Simulation summary

TaNiAl (space group Cmcm) by r2SCAN → volume 13.9 Å³/atom
Fe2AsS3 (space group P21) by r2SCAN → largest atomic moment 1.21 μB, magnetisation 0.14 T, lead of parallel spins over the best other order 2 meV per magnetic atom
Th$_{2}$VS$_{5}$ (space group C2/c) by r²SCAN, under hydrostatic pressure → bulk modulus under hydrostatic pressure 90 GPa
Ba$_{3}$WO$_{6}$ (space group R$\bar{3}$) by r2SCAN (remark: with a line 81% as strong at 416 cm⁻¹) → strongest Raman line above 50 cm⁻¹ 134 cm⁻¹
Lu2Se3 (space group Fddd) by r2SCAN → shear modulus 33 GPa, Young's modulus 80 GPa
Be$_{2}$SiO$_{4}$ (space group Cmmm) by r2SCAN → net moment 0.00 μB/atom
LaTaO$_{4}$ (space group Pmma) by HSE06 → calculated least direct gap 4.34 eV, density 7.94 g/cm³
PbMnTeO6 (space group P312) by r2SCAN → volume 13.6 Å³/atom
HfCo$_{3}$Ni$_{2}$ (space group P6/mmm) by PBE → volume 12.8 Å³/atom
TaVGeC (space group P6$_{3}$mc) by PBE → density 9.97 g/cm³, energy above competing phases 11 meV/atom, cohesive energy 6.76 eV/atom, states at Fermi level 0.45 per eV per atom
RuRe3O12 (space group P321) by r2SCAN → density 3.93 g/cm³, cohesive energy 5.45 eV/atom
Cu$_{3}$AlS$_{4}$ (space group I$\bar{4}$2m) by r²SCAN+rVV10 → energy of formation -0.62 eV/atom